## In₂Ga₃PSb₄ [Cm, no. 8], Sn-for-Sb substitution (next to 1 Ga and 3 In), 1 in 12
PBEsol results
calculated energy gap between occupied and unoccupied states: 0.000 eV

## CaInVF₆ [P312, no. 149], neutral interstitial Cu atom, 27-atom cell
HLE17 results
calculated energy gap between occupied and unoccupied states: 0.000 eV

## YCoF₅ [C2/c, no. 15], O-for-F substitution (2-fold site), 1 in 20
HSE06 results
calculated energy gap between occupied and unoccupied states: 3.119 eV
cell spin magnetic moment: 13 Bohr magnetons
largest on-site spin moment: 2.943 Bohr magnetons

## Cu₂TlInS₄ [I4̄, no. 82], Cd-for-In substitution, 1 in 4
r2SCAN+D3(BJ) results
calculated energy gap between occupied and unoccupied states: 0.000 eV

## ordered Sn₀.₁₈₇₅Ge₀.₁₈₇₅Si₀.₆₂₅ [Cm, no. 8], neutral Sn self-interstitial, 32-atom cell
r2SCAN results
calculated energy gap between occupied and unoccupied states: 0.000 eV

## LiNbO3-type MgTiO3 [R3c], H substituting for O, 1 in 24
DD-RSH-CAM results
calculated energy gap between occupied and unoccupied states: 3.879 eV
cell spin magnetic moment: 1 Bohr magnetons
largest on-site spin moment: 0.881 Bohr magnetons

## GeSi3 [P-4m2], In substituting for Ge (site 1 of 2), 1 in 12
PBEsol results
calculated energy gap between occupied and unoccupied states: 0.000 eV

## NaCl-type SnSe, Hf-for-Sn substitution, 3.7% Hf
PBEsol results
calculated energy gap between occupied and unoccupied states: 0.000 eV

## wurtzstannite Cu₂ZnSnS₄, Pb-for-Sn substitution, 1 in 4
PBE0 results
calculated energy gap between occupied and unoccupied states: 1.269 eV

## ZnMn2SnO6 [R3], neutral Mn vacancy (site 1 of 2), 40-atom cell
LDA results
calculated energy gap between occupied and unoccupied states: 0.000 eV

## NaYP₂S₆ [P1̄, no. 2], neutral P-on-S antisite (site 5 of 6), 40-atom cell
HSE06 results
calculated energy gap between occupied and unoccupied states: 1.798 eV
cell spin magnetic moment: 1 Bohr magnetons
largest on-site spin moment: 0.348 Bohr magnetons

## InB5N4As2 [Cm], neutral B vacancy (site 2 of 5), 36-atom cell
HSE06 results
calculated energy gap between occupied and unoccupied states: 0.000 eV

## GaSe [P-6m2], Au substituting for Se (site 2 of 2), 1 in 16
HSE06+D3(BJ) results
calculated energy gap between occupied and unoccupied states: 0.000 eV

## rock-salt YN [Fm-3m]
vdW-DF3-opt1 results
calculated energy gap between occupied and unoccupied states: 0.133 eV

## α-NbO₂ [I4₁/a, no. 88], neutral Nb monovacancy (site 2 of 2), 48-atom cell
vdW-DF-cx results
calculated energy gap between occupied and unoccupied states: 0.000 eV

## ordered Sn₀.₁₈₇₅Ge₀.₆₈₇₅Si₀.₁₂₅ [P3m1, no. 156], Al-for-Sn substitution (site 1 of 3), 1 in 9
r2SCAN results
calculated energy gap between occupied and unoccupied states: 0.000 eV